[r²SCAN] Ir3Si (I4/mcm, No. 140): distance between the nearest iridium and silicon atoms = 2.42 Å
[r²SCAN] Co3SnTe5 (P2/m, No. 10): distance between the nearest cobalt and tellurium atoms = 2.49 Å, distance between the nearest cobalt and tin atoms = 2.61 Å
[r²SCAN] Y11Ni4Ge6 (C2/m, No. 12): nearest-neighbour Ni–Ni distance = 2.34 Å, distance between the nearest nickel and germanium atoms = 2.45 Å, distance between the nearest yttrium and nickel atoms = 2.75 Å, distance between the nearest yttrium and germanium atoms = 2.95 Å
[r2SCAN+U] SrAg2NiF6 (P21/c): distance between the nearest nickel and fluorine atoms = 1.99 Å, distance between the nearest strontium and fluorine atoms = 2.38 Å, distance between the nearest silver and fluorine atoms = 2.40 Å
[r²SCAN] HfFe2Si2 (I4/mmm): nearest-neighbour Si–Si distance = 2.28 Å, distance between the nearest iron and silicon atoms = 2.36 Å, distance between the nearest hafnium and silicon atoms = 2.82 Å
[r²SCAN] Mn2TiAl (P4/mmm, No. 123): distance between the nearest manganese and aluminum atoms = 2.68 Å, distance between the nearest manganese and titanium atoms = 2.68 Å
[r²SCAN] NaTlS2 (R-3m, No. 166): distance between the nearest thallium and sulfur atoms = 2.73 Å, distance between the nearest sodium and sulfur atoms = 2.90 Å
[r²SCAN] CoInTaS3 (P2_1/m, No. 11): distance between the nearest cobalt and sulfur atoms = 2.25 Å, distance between the nearest tantalum and sulfur atoms = 2.39 Å, distance between the nearest indium and sulfur atoms = 2.96 Å
[r²SCAN] Mn2SiB2 (Cmmm, No. 65): nearest-neighbour B–B distance = 1.75 Å, distance between the nearest silicon and boron atoms = 2.11 Å, distance between the nearest manganese and boron atoms = 2.21 Å
[r2SCAN+U] YCoF5 (C2/c, No. 15): distance between the nearest cobalt and fluorine atoms = 1.98 Å, distance between the nearest yttrium and fluorine atoms = 2.13 Å
[r²SCAN] Cu (P6/mmm, No. 191): nearest-neighbour Cu–Cu distance = 2.35 Å
[r²SCAN] Cs2Rb3IrO6 (C2/m, No. 12): distance between the nearest iridium and oxygen atoms = 1.92 Å, distance between the nearest rubidium and oxygen atoms = 2.71 Å, distance between the nearest cesium and oxygen atoms = 2.91 Å
[r²SCAN] CaMgNi10 (Pmmm, No. 47): nearest-neighbour Ni–Ni distance = 2.35 Å, distance between the nearest magnesium and nickel atoms = 2.66 Å, distance between the nearest calcium and nickel atoms = 2.81 Å
[r²SCAN] NaCoTiSe3 (P2_1/m, No. 11): distance between the nearest cobalt and selenium atoms = 2.36 Å, distance between the nearest titanium and selenium atoms = 2.53 Å, distance between the nearest sodium and selenium atoms = 2.94 Å
[r²SCAN] Sc5AgAu4 (P4/mmm, No. 123): distance between the nearest scandium and gold atoms = 2.91 Å, distance between the nearest scandium and silver atoms = 2.96 Å
[r2SCAN+rVV10] Y2GeBr2 (P-3m1, No. 164): distance between the nearest yttrium and germanium atoms = 2.86 Å, distance between the nearest yttrium and bromine atoms = 2.95 Å
[r²SCAN] YPdCu4 (P-6m2): nearest-neighbour Cu–Cu distance = 2.46 Å, distance between the nearest palladium and copper atoms = 2.56 Å, distance between the nearest yttrium and palladium atoms = 2.90 Å
[r²SCAN] Nb2Cr3Si3 (Amm2): nearest-neighbour Cr–Cr distance = 2.41 Å, distance between the nearest chromium and silicon atoms = 2.50 Å, distance between the nearest niobium and silicon atoms = 2.54 Å
[r2SCAN+rVV10] C14H2F10N2 (P2_1/c, No. 14): distance between the nearest carbon and hydrogen atoms = 1.09 Å, distance between the nearest carbon and nitrogen atoms = 1.29 Å, distance between the nearest carbon and fluorine atoms = 1.33 Å, nearest-neighbour C–C distance = 1.38 Å
[r²SCAN] AuSnSe2 (R-3m, No. 166): distance between the nearest gold and selenium atoms = 2.79 Å, distance between the nearest tin and selenium atoms = 2.88 Å
[r2SCAN+rVV10] PbIrBr6 (C2/m, No. 12): distance between the nearest iridium and bromine atoms = 2.47 Å, distance between the nearest lead and bromine atoms = 2.96 Å
[r²SCAN] NiRh6Pd (C2/m, No. 12): nearest-neighbour Rh–Rh distance = 2.61 Å, distance between the nearest nickel and rhodium atoms = 2.63 Å, distance between the nearest rhodium and palladium atoms = 2.69 Å
[r²SCAN] Cr2Co5Ir (Amm2, No. 38): nearest-neighbour Co–Co distance = 2.47 Å, distance between the nearest cobalt and iridium atoms = 2.51 Å, distance between the nearest chromium and cobalt atoms = 2.51 Å
[r²SCAN] NaAcFeH6 (P3m1): distance between the nearest iron and hydrogen atoms = 1.60 Å, distance between the nearest sodium and hydrogen atoms = 2.34 Å, distance between the nearest actinium and hydrogen atoms = 2.50 Å